Simulation summary

- Cu3PSe4 (I-42m): r2SCAN+SOC valence split off energy 0.15 eV, valence spin splitting 0.00 meV, valence spin splitting coefficient α 0.14 eV Å, conduction spin splitting 0.00 meV, conduction spin splitting coefficient α 0.13 eV Å
- KFe(SeO4)2 (C2/m, #12): HSE06 hybrid DFT sizes of the largest moments within atomic spheres (Fe) 4.07 μB
- KNaTiO3 (C2/c): r2SCAN meta-GGA elastic constant (C44) 29.3 GPa, elastic constant (C55) 19.8 GPa, elastic constant (C66) 19.6 GPa, elastic constant (C15) -8.6 GPa, elastic constant (C25) -1.1 GPa, elastic constant (C35) -25.4 GPa
- Hf3V4Fe2 (P-1, #2): r2SCAN meta-GGA resistivity times mean free path along worst axis 28.5 ×10⁻¹⁶ Ω m², spin polarisation of current -42 %